Simulation summary

crystal; system; functional; remark; result
fcc Cu symmetric tilt Σ5 (210)/[001] GB with Bi solute; 1 solute atom per 0.86 nm²; r2SCAN meta-GGA; not checked against measurements; solute segregation energy at the fracture surface, lowest-energy site of both surfaces, relative to a substitutional site in bulk Cu (negative means attraction to the surface) -3.29 eV
Cl at the Cu/TaN coincidence phase boundary, (111) plane of Cu against the Ta-terminated (0001) plane of WC-type TaN; A = 0.66 nm² per solute, coincidence lattice of 4:3 surface meshes, azimuthal rotation 30°, TaN strained by -0.6% and -0.6%; r2SCAN meta-GGA; "not checked against measurements; an idealized interface, with no sites tried inside the TaN; the host has moments that may be an artifact; the conductor would break within itself first"; surface segregation energy, substitutional solute in bulk Cu to the Cu fracture surface, negative if bound -3.82 eV